First-principles data

Crystal  Space group  Theory  Result
CaIrZnGe₂  I-4m2, no. 119  DFT-r2SCAN  elastic stiffness constant C11 153 GPa; elastic stiffness constant C12 58.5 GPa; elastic stiffness constant C13 76.6 GPa; elastic stiffness constant C33 159 GPa; elastic stiffness constant C44 45.5 GPa; elastic stiffness constant C66 21.7 GPa
CsRbSiTeSe₂  C2/m, no. 12  r2SCAN+rVV10 shifted to the HSE06 gap  calculated offset of the absorption onset above the band gap 0.48 eV; direct absorption onset at α = 10 μm⁻¹ 3.80 eV; α_dir(589 nm) 0.00 per μm; ideal solar conversion efficiency of a 0.5 micron thick PV cell without phonon-assisted absorption 3.8 %
CsGaH₄  Pnma, no. 62  DFT-r2SCAN  occupation n_5p per Cs atom 6.0; band center ε_5p − E_VBM of occupied Cs states -6.29 eV; occupation n_4s per Ga atom 0.9; band center ε_4s − E_VBM of occupied Ga states -4.91 eV; occupation n_4p per Ga atom 2.1; band center ε_4p − E_VBM of occupied Ga states -0.48 eV
NaSrI₂Br  P2₁/m, no. 11  r2SCAN+rVV10  average volume per atom 39 Å3/atom
NaCoZnH₆  P312, no. 149  DFT-r2SCAN  E_form -0.1 eV/atom
beta-LiAg  Pm-3m, no. 221  DFT-r2SCAN  bulk modulus K 47 GPa
LaNiRhGaAs  P4/nmm, no. 129  DFT-r2SCAN  interband contribution to ε2 at 3 eV 9.2; interband contribution to ε2 at 5 eV 7.8
SrCaN2  C2/m  DFT-r2SCAN  Bader volume averaged over Sr sites 20.2 Å3; Bader volume averaged over Ca sites 16.3 Å3; Bader volume averaged over N sites 21.5 Å3
LuMnF₇  P2₁/m, no. 11  DFT-HSE06  calculated direct gap Eg^dir 4.73 eV
K₂PuO₃  C2/m, no. 12  r2SCAN shifted to the HSE06 gap  refractive index approximately perpendicular to (001) at a wavelength of 589 nm 1.79; refractive index n at 3° from [100] (λ = 589 nm) 2.05; refractive index nb at 589 nm 2.06
PbSnV₂O₈  C2/m, no. 12  DFT-r2SCAN  band gap Eg neglecting spin-orbit coupling (r2SCAN) 3.25 eV
MnSb₄SeS₆  C2/m, no. 12  r2SCAN+rVV10  elastic stiffness constant C11 68.2 GPa; elastic stiffness constant C12 31.5 GPa; elastic stiffness constant C13 13.7 GPa; elastic stiffness constant C22 97.4 GPa; elastic stiffness constant C23 15.3 GPa; elastic stiffness constant C33 36.5 GPa